Simulation summary

Compound  Symmetry  Method  Remark  Formation energy [eV/atom]
tetragonal InNaF2Cl2  P4/mmm  HSE06  -  -2.04
rhombohedral MoLi2Br6  R-3  LDA  doubtful: it includes the strain energy of another functional's geometry  -1.26
tetragonal Li2K2SeTe  P4mm  MS-PBEl  -  -1.18
cubic AlPtW6  Pm-3  AM05  -  -0.08
orthorhombic Pd4SiGe3  Pmm2  SevenNet-l3i5 (machine-learned potential)  -  0.32
L21 Zn2AgAu  -  r²SCAN  -  -0.15
Na2CaPbCl6  R3  r2SCAN+rVV10  -  -2.11
tetragonal CuInMg  P4/nmm  r2SCAN+SOC  -  -0.04
tetragonal ZrIn2MgN4  I-42m  r2SCAN+D3(BJ)-ATM  -  -0.78
hexagonal Cu3Ru5  P-6m2  PET-OMAD-S (machine-learned potential)  -  0.08
orthorhombic CuPt2Mo  Pmmm  PET-OMat-S (machine-learned potential)  -  -0.24
Y2ScInN4  P4/mmm  optB86b-vdW  -  -1.42
tetragonal Sn2InAu  P4mm  LDA  -  -0.06
SrCuAg  P-6m2  optB88-vdW  -  -0.25
cubic InRhMn2  F-43m  PBEsol  not the ground state  0.07
NbRe4  I4/mmm  LDA  doubtful: it includes the strain energy of another functional's geometry  0.14
SrSnSeTe  Pmm2  PBEsol  -  -1.08
half-Heusler SnPtMg  -  r2SCAN+SOC  -  -0.71
orthorhombic AuPt  Pmmn  MS2  -  0.06
triclinic CuC2N2Te2  P-1  HSE06+D3(BJ)  -  0.54
tetragonal Al2PBi  I-42d  PET-OMAD-S (machine-learned potential)  -  -0.18
rhombohedral TaTi3C2  R-3m  MACE-MPA-0 (machine-learned potential)  -  -0.66
trigonal Pt2ScLaGe2  P-3m1  MS-B86bl  -  -1.18
rhombohedral AlPdSr2  R3m  rev-vdW-DF2  -  -0.48